AM05 predicts that Cd₂SnGeBi₄ [Ama2] (remark: doubtful: it includes the strain energy of another functional's geometry) has an enthalpy of formation of 0.20 eV atom⁻¹. r2SCAN gives InAu₄ [Imma] an enthalpy of formation of -0.09 eV atom⁻¹. HISS predicts that NiIrHf [Cmcm] has an electronic density of states near the Fermi level (within about 0.2 eV) of 0.450 states/eV per atom. mBJ predicts that SnGeSi₄N₈ [Pm] (+0.5% uniaxial strain along [100]) (remark: doubtful) has a directionally averaged hole effective mass (harmonic mean) of 1.737 m₀.